Calculations on the reaction O-SiH2I* + H2O → O-SiH2(OH)* + HI (co-reactant's ligand exchange; following O-H* + SiH2I2 → O-SiH2I* + HI; the grafted Si is bonded to one O of the surface) on amorphous SiO₂ with 4.1×10¹⁴ OH/cm² (1.45 nm² cell) with RPBE//r2SCAN+rVV10 (remark: not checked against measurements; one patch of a glass that a learned potential made) yield an adsorption energy before reaction (negative if bound) of -0.23 eV, a reaction energy (from the separated reactants to the separated products) of -0.34 eV, a reaction energy (from the separated reactants to the adsorbed products, before desorption) of -0.33 eV and a desorption energy of the gaseous product of -0.01 eV.

With RPBE ΔSCF on r2SCAN+rVV10 geometries, we obtain for an N atom (in C6H18N3Si; bonded to 2 C and Si, and to Al of the surface; one of 2 alike) of reacted SiH(NMe2)3 (split into C6H18N3Si (on Al and Ni) and H (on Ni)) on pristine NiAl (110) facet (coverage 1.08 per nm²) (remark: its lab check passed, but had no case like this; other products may be lower; the hole is probably overscreened in this small cell) a core-level N 1s binding energy (from the Fermi level, calibrated to one measured line) of 399.29 eV.

With r2SCAN + T-matrix and Boltzmann transport, we obtain for Sn on As's site in zinc-blende InAs in F-43m (charge -1, no free-carrier scattering, 1e20 defects/cm³) (remark: this method missed its lab check on dopants that give free carriers; the defect's scattering is probably a little low; the host's gap nearly or wholly closes in this functional) a mean phonon-defect scattering rate from the force-constant change alone (0.5 THz) of 0.035 ns⁻¹, a mean phonon-defect scattering rate from the force-constant change alone (1 THz) of 1.3 ns⁻¹, a mean phonon-defect scattering rate from the force-constant change alone (1.5 THz) of 55 ns⁻¹ and a mean phonon-defect scattering rate from the force-constant change alone (2 THz) of 28 ns⁻¹.

With LDA, we obtain for AlN:Sc (12.5 cat%), layered hexagonal structure with the layers fixed flat (stress-free, one quasi-random Al42Sc6N48 cell) a lattice constant a of 3.329 Å and a lattice constant c of 4.143 Å.

Calculations on gaseous NbO(OMe)3 (name: trimethoxooxoniobium) with ωB97M-V//ωB97X-D3(BJ) yield a change in the cation's energy on relaxing from the neutral's geometry of -0.78 eV.

With B3LYP-D4/C-PCM, we obtain for the aqueous etching reaction in which HF acts with HCl to split the Si–N bond of Si(OH)₃-NH₂ (a model cluster for Si3N4) (3 further explicit waters, etchant at 1 mol/L, its parts already together, associative path) (remark: this method missed its lab check; ωB97M-V's Si-N barriers are far below those from measured etch rates) a Gibbs energy rise at 25 °C (between the two points that set ωB97M-V's barrier) of 12.7 kJ/mol.

Calculations on the elementary step CH₃I* + * → CH₃* + I* on tetragonal MoSi₂(112) with Si termination with RPBE//rev-vdW-DF2 yield an activation barrier from the adsorbed reactant of 0.57 eV and an energy of the transition state relative to the gas-phase reactant of 0.55 eV.

Calculations on an O atom (bonded to 2 Ga and 1 Zn; 2.54 Å from the defect) at interstitial H (charge -1; as a hydroxyl; nearest metals Zn at 2.3 Å, Zn at 2.4 Å, Ga at 2.4 Å, Zn at 2.7 Å and Zn at 2.9 Å) in In-Ga-Zn oxide (amorphous, 1:3:6 metal atomic ratio) with r²SCAN (remark: not checked against measurements; a learned potential made the glass; metals trap two of the electrons, and in HSE06 such forms are almost never as stable as charge +1; without the cell's charged background, about 0.2 eV higher per unit of positive charge; with the core hole its sign may differ) yield an initial-state O 1s binding-energy shift (relative to its element's mean in the defect-free film) of 0.40 eV and an initial-state O 1s binding-energy shift (relative to the same atom without the defect) of 0.02 eV.

Calculations on an O atom (bonded to 1 In, 1 Ga and 1 Zn at 1.83 to 2.14 Å) in underdense amorphous InGaZnO₄ of density 5.24 g/cm³ (defect-free, quenched sample 3) with r²SCAN (remark: such values missed their lab check; a learned potential made the glass) yield a quadrupole coupling C_Q of ¹⁷O of 4.69 MHz and a field-gradient asymmetry η of 0.28.

With r2SCAN+rVV10, we obtain for the etch step CF3I(g) → CF3 (on 1 O and 1 Zr) + I (on 2 Zr) (CF3I breaking its C-I bond) on bare (-111) surface of monoclinic ZrO₂ (1.33 nm² cell) a zero-point correction to the activation barrier (from the adsorbed state) of -0.03 eV, a zero-point correction to the transition-state energy (relative to the separated reactants) of -0.02 eV, a zero-point correction to the adsorption energy before reaction of 0.02 eV and a zero-point correction to the reaction energy (from the separated reactants to the product) of 0.05 eV.

Calculations on Al solute in tantalum hemicarbide in P-3m1, trigonal (rich limits set by the pure elements or spontaneous vacancies, ignoring other compounds) with RPBE on r2SCAN geometries (remark: not checked against measurements) yield an equilibrium activation energy of diffusion as an interstitial, from its most stable site (Ta-rich) of 6.92 eV and an equilibrium activation energy of diffusion as an interstitial, from its most stable site (C-rich) of 7.92 eV.

With HSE06 (partly with r2SCAN force constants) + T-matrix and Boltzmann transport, we obtain for a Na atom occupying a Ga lattice site in β-gallium oxide in C2/m, monoclinic (octahedral Ga site, charge -2, no free-carrier scattering, 1e20 defects/cm³, averaged over directions) (remark: the same calculation in r2SCAN missed its lab check on dopants that give free carriers; the defect's scattering is probably a little low; probably a little high, from the phonon mesh) a reduction of the lattice thermal conductivity at 300 K of 10 % and an added thermal resistivity at 300 K of 7.2 m K/kW.